Simulation summary

* tetragonal AlCo9 (P4/m), double counting: fixed, bands: r2scan, kelvin: 600: r2SCAN+DMFT at 600 K with a fixed double counting, paramagnetic paramagnetic DMFT band gap 0.0 eV, DMFT long-time local moment along one axis in the paramagnetic state, maximum over sites 1.04 μ_B, largest equal-time local moment along one axis in DMFT 1.66 μ_B
* FeVO3 (P-1): r2SCAN+U largest atomic magnetic moment 3.70 μ_B, μ_0M_s 0.00 T, min(E_non-FM) − E_FM -152 meV per magnetic atom; vs expt.: FeVO3 (phase not stated): saturation moment per atom = 0.03 μB (4.2 K, at 11 kG, weak net moment, vibrating coil magnetometer)
* rhombohedral NiSiB2O6 (R-3): r2SCAN+U (remark: the magnetic order is undecided) largest atomic magnetic moment 1.74 μ_B, μ_0M_s 0.29 T, min(E_non-FM) − E_FM 0.0 meV per magnetic atom
* monoclinic WCr2O5 (C2/c): r2SCAN+U ΔH_f -2.17 eV per atom
* Ba3NiPd5 (Imm2): DFT-PBEsol modulus of rigidity (G) 30 GPa, Young's modulus 81 GPa
* tetragonal CrBaS2 (P4/nmm), (111) surface: DFT-r2SCAN work function 3.13 eV
* rhombohedral Mn3Hf2Si (R-3m): DFT-r2SCAN K_0 111 GPa
* orthorhombic GeSb2Se5 (Pbam): r2SCAN+rVV10 volume per atom 24.9 Å³ per atom